YNi3Cu9 (P-1) by r2SCAN+rVV10 => density of states within about 0.4 eV of the Fermi energy 0.503 states/eV per atom
2H-BaNiO3(11-20) slab (P6_3/mmc), 5.6-Å-thick slab by vdW-DF2 => IP 4.88 eV
BaCa2MgSi2O8 (P-3) by GGA-PBEsol => electron band mass 0.41 mₑ
MgZr4Cu (P4/mmm) by GGA-PBEsol => density of states within about 0.4 eV of the Fermi energy 0.844 states/eV per atom
YNiGe2(001) slab (Cmcm), 6.2-Å-thick slab by r2SCAN meta-GGA => mean NN distance 2.523 angstrom, distance between the top and bottom atomic planes of the slab 4.419 angstrom, minimum atomic pair distance r_min 2.312 angstrom
HfNb2Mo (F-43m), Zr-on-Hf substitution, 1/8 substitution by r2SCAN meta-GGA => density of states within about 0.4 eV of the Fermi energy 1.344 states/eV per atom
Hf2RhZn(110) slab (P4/mmm), 4.6-Å-thick slab by HSE06 hybrid DFT => calculated E_g 0.00 eV
Ta3Sn (Pm-3n), Be-on-Sn substitution, Be doping level: 12.5% by HSE06 hybrid DFT (remark: doubtful: the average over energy may be far from the value at the Fermi level itself, and can even change the other way) => density of states within about 0.4 eV of the Fermi energy 0.796 states/eV per atom
CrZrTaC3(010) slab (Imm2), 6.7-Å-thick slab by GGA-PBEsol => density of states within about 0.2 eV of the Fermi energy 0.537 states/eV per atom, DOS spin polarization near E_F 47.51 %, largest local spin magnetic moment μ_spin 1.649 Bohr magnetons
Mg2Mo3O8 (P6_3mc), Cu-on-Mg substitution (6-fold site), 1/4 substitution by TASK (remark: doubtful: a label or description may not fit the structure that was computed) => calculated largest energy gap near the Fermi level 0.779 eV, calculated energy gap between occupied and unoccupied states 0.000 eV
Pt3Ni4(010) slab (Immm), 8.9-Å-thick slab by GGA-PBEsol => density of states within about 0.2 eV of the Fermi energy 1.543 states/eV per atom, DOS spin polarization near E_F -58.75 %, largest local spin magnetic moment μ_spin 0.838 Bohr magnetons
In5AlAs2Sb4 (Pm), neutral Sb on the In site (site 3 of 5), 24-atom cell, chemical potentials of the pure elements by r2SCAN+D3(BJ)-ATM (remark: doubtful) => energy of formation 1.82 eV
Sc2AlSi2 (P4/mbm) by GGA-PBEsol => density of states within about 0.4 eV of the Fermi energy 0.381 states/eV per atom
Sr2NiCu, (10-10) surface slab, thickness: approx. 7 Å, indexing: ordered cell, substitution: Co for outermost Cu by GGA-PBEsol => mean NN distance 2.626 angstrom, thickness d from the bottommost to the topmost atom 5.784 angstrom, d_NN between a substituted site and the rest of the film 2.285 angstrom
FeZn6 (Fm-3m), Co-on-Fe substitution, 1/4 substitution by r2SCAN meta-GGA (remark: doubtful: it includes the strain energy of another functional's geometry) => ΔE_sub -0.42 eV
Ag2AlGaSTe3 (P1) by PET-OMAD-S (machine-learned potential) => formation energy -0.33 eV per atom
RbMnVBr6 (P312), neutral interstitial vanadium, 27-atom cell, chemical potentials of the pure elements by r2SCAN meta-GGA (remark: doubtful: the reference from which the result counts may be unsound) => energy of formation -2.56 eV
ordered In0.375Ga0.25Al0.375As (Cm), Ge-on-Al substitution (site 1 of 3), 1/9 substitution by HSE06 hybrid DFT => calculated largest energy gap near the Fermi level 0.984 eV, calculated energy gap between occupied and unoccupied states 0.000 eV
BaInP(100) slab (Pnma), 11.4-Å-thick slab by HSE06 hybrid DFT (remark: doubtful: it includes the strain energy of another functional's geometry) => surface energy per unit area 0.79 J/m^2
MgCo2BiO6 (R3), neutral Co on the Mg site, 40-atom supercell by MS-PBEl => density of states within about 0.4 eV of the Fermi energy 0.262 states/eV per atom, DOS spin polarization near E_F 11.65 %, total spin moment per cell 6.504 Bohr magnetons, largest local spin magnetic moment μ_spin 2.656 Bohr magnetons
ferroelectric LiTaO3 (R3c), Ru-on-Li substitution, 1/8 substitution by optB88-vdW (remark: doubtful: it includes the strain energy of another functional's geometry) => ΔE_sub 5.68 eV
Y5SiSe5 (C2/m), (100) surface, 18.2 Å film by HSE06 hybrid DFT (remark: doubtful: it includes the strain energy of another functional's geometry) => surface energy per unit area 1.23 J/m^2
Y2Nb2C3 (P-1), neutral missing C atom (next to 2 Nb), 35-atom supercell by r2SCAN meta-GGA => largest displacement magnitude among host-lattice atoms 0.145 angstrom
CrPd14Ag (P4/mmm), neutral missing Pd atom (site 4 of 5), 32-atom supercell by r2SCAN meta-GGA => density of states within about 0.4 eV of the Fermi energy 1.221 states/eV per atom, DOS spin polarization near E_F 26.70 %, total spin moment per cell 2.874 Bohr magnetons, largest local spin magnetic moment μ_spin 3.375 Bohr magnetons